Computed values

With DFT-PBEsol, we obtain for a (110) slab of TaAl (about 12 Å thick ({100} on the underlying cubic axes), with Si for the outermost Al) an average nearest-neighbor distance ⟨d_NN⟩ of 2.752 angstrom, a z_max − z_min of the atomic positions of 9.768 angstrom and a d_NN between a substituted site and the rest of the film of 2.726 angstrom.
With DFT-PBEsol, we obtain for the (11-20) surface of GaAlO3 (space group R-3) (9.8 Å film) an average nearest-neighbor distance ⟨d_NN⟩ of 1.854 angstrom, a slab thickness d between the centres of the outermost atoms of 9.341 angstrom and a minimum interatomic distance of 1.758 angstrom.
Calculations on the (100) surface of Fe2As (space group P4/nmm) (7.1 Å film) with DFT-PBEsol yield an average nearest-neighbor distance ⟨d_NN⟩ of 2.398 angstrom, a slab thickness d between the centres of the outermost atoms of 6.143 angstrom and a minimum interatomic distance of 2.365 angstrom.
With DFT-PBE, we obtain for CoNi₂Si₆ (100) (space group I4/mmm, #139) (3.8 Å film) an average nearest-neighbor distance ⟨d_NN⟩ of 2.278 angstrom, a slab thickness d between the centres of the outermost atoms of 2.825 angstrom and a minimum interatomic distance of 2.218 angstrom.
With DFT-PBE, we obtain for Si₂CGe (100) (space group Pmn2₁, #31) (10.0 Å film) an average nearest-neighbor distance ⟨d_NN⟩ of 2.006 angstrom, a slab thickness d between the centres of the outermost atoms of 9.869 angstrom and a minimum interatomic distance of 1.790 angstrom.
Calculations on the (11-20) surface of In4GaSb5 (space group R3m) (9.3 Å film) with DFT-PBE yield an average nearest-neighbor distance ⟨d_NN⟩ of 2.806 angstrom, a slab thickness d between the centres of the outermost atoms of 7.716 angstrom and a minimum interatomic distance of 2.670 angstrom.
With DFT-PBE, we obtain for ScGa₂Al₃N₆ (010) (space group C2/m, #12) (4.5 Å film) an average nearest-neighbor distance ⟨d_NN⟩ of 2.038 angstrom, a slab thickness d between the centres of the outermost atoms of 3.035 angstrom and a minimum interatomic distance of 1.990 angstrom.
With DFT-PBE, we obtain for W₃MoSi₈ (010) (space group Immm, #71) (7.9 Å film) an average nearest-neighbor distance ⟨d_NN⟩ of 2.550 angstrom, a slab thickness d between the centres of the outermost atoms of 6.363 angstrom and a minimum interatomic distance of 2.534 angstrom.